rVV10 gives a freestanding sheet of ThSe2Cl2 (C2/m, #12) (number of layers: 1) an ionization energy of 6.09 eV.
HSE12s predicts that a (101) surface slab of Ra2TeH2 (~8 Å thick, indexed on the ordered crystal's axes, outermost H replaced by I) has an ionization energy of 4.55 eV.
DFT (PBEsol) gives the (010) surface of RbBeCl3 (Cmc21) (13.7 Å film) an ionization energy of 6.80 eV.
PBEsol+D3(BJ) gives the (100) surface of Ga2BN2P (Imm2, #44) (slab thickness = 6.4 Å) an ionization energy of 5.27 eV.
r2SCAN meta-GGA predicts that the (010) surface of AlBN2 (Pc, #7) (slab thickness = 5.6 Å) has an ionization energy of 5.14 eV.
rev-vdW-DF2 predicts that a freestanding sheet of ZrSnS4 (Pmn21, #31) (number of layers: 1) has an ionization energy of 6.71 eV.
r2SCAN meta-GGA gives a sheet of Hf5S7Se3 an ionization energy of 6.31 eV.
HSE06 hybrid DFT predicts that the (11-20) surface of Cd4S3Te (R3m, #160) (slab thickness = 4.2 Å) has an ionization energy of 6.36 eV.
HISS+SOC gives a freestanding sheet of BiSb3S3Te3 (Pm, #6) (number of layers: 1) (remark: doubtful) an ionization energy of 5.64 eV.
HSE06 hybrid DFT gives the (100) surface of InAlSb2 (P-4m2, #115) (slab thickness = 11.2 Å) an ionization energy of 4.99 eV.
HSEsol gives a freestanding sheet of ZrMo2Se4Te2 (Cm, #8) (number of layers: 1) (remark: doubtful) an ionization energy of 5.31 eV.
r2SCAN meta-GGA predicts that the (010) surface of LaInPo2 (Amm2, #38) (slab thickness = 8.9 Å) has an ionization energy of 4.57 eV.
DFT (PBEsol) predicts that the (001) surface of Tl2ZrBr6 (C2/m, #12) (slab thickness = 12.2 Å) has an ionization energy of 6.48 eV.
HISS gives the (110) surface of Tl3In2I5 (C2/m) (9.2 Å film) an ionization energy of 5.76 eV.
r2SCAN meta-GGA predicts that the (110) surface of Ba2CdTeO6 (Fm-3m) (8.8 Å film) has an ionization energy of 5.89 eV.
HSE06 hybrid DFT gives the (010) surface of K2CuNbSe4 (Fddd, #70) (slab thickness = 16.7 Å) an ionization energy of 5.22 eV.
r2SCAN+D3(BJ) gives the (010) surface of InGaAlP3 (Cc, #9) (slab thickness = 17.8 Å) an ionization energy of 5.54 eV.
HSE06 hybrid DFT predicts that the (010) surface of vanadium dioxide (Cmcm, #63) (slab thickness = 10.4 Å) has an ionization energy of 3.93 eV.
r2SCAN meta-GGA predicts that the (001) surface of Na4LiI5 (Immm, #71) (slab thickness = 11.2 Å) has an ionization energy of 5.85 eV.
vdW-DF2 predicts that the (101) surface of powellite (calcium molybdate) (slab thickness = 9.5 Å) has an ionization energy of 6.65 eV.
DFT (PBEsol) gives the (010) surface of SrSn2Te3 (C2/m, #12) (slab thickness = 13.7 Å) an ionization energy of 4.94 eV.
HISS gives V_{Se}^0 (next to 1 Ga and 3 Rh) in a sheet of RhGaSe3 (20-atom host supercell) (remark: doubtful) an ionization energy of 5.66 eV.
HSE06 hybrid DFT predicts that the (11-20) surface of ZnHfN2 (R-3m, #166) (slab thickness = 6.6 Å) has an ionization energy of 5.02 eV.
HSE06 hybrid DFT predicts that the (11-20) surface of GaAl2BP4 (P3m1, #156) (slab thickness = 9.2 Å) has an ionization energy of 5.58 eV.
HISS+SOC predicts that the (010) surface of Sr2Cu2HfSe5 (C2/m, #12) (slab thickness = 4.0 Å) has an ionization energy of 6.04 eV.
DFT-LDA predicts that the (001) surface of Ge2Si (P2/m, #10) (9.7 Å film with H-terminated surfaces) has an ionization energy of 4.53 eV.
DFT (PBEsol) predicts that the (010) surface of Ga5AlN3Sb3 (Cm) (16.7 Å film) has an ionization energy of 4.65 eV.
MVS predicts that the (001) surface of InHBr (C2/m, #12) (slab thickness = 13.4 Å) has an ionization energy of 5.41 eV.
DFT-LDA predicts that the (110) surface of Mg2ZnS2Se (Cmc21, #36) (slab thickness = 18.0 Å) has an ionization energy of 6.52 eV.
DFT (PBEsol) gives the (110) surface of SnSTe (Imma, #74) (slab thickness = 5.5 Å) an ionization energy of 4.75 eV.
mTASK gives the (110) surface of Sr2Sc2O5 (C2/m) (7.7 Å film) an ionization energy of 3.52 eV.
TASK predicts that the (110) surface of B2PAs (I-42d) (11.5 Å film) has an ionization energy of 5.39 eV.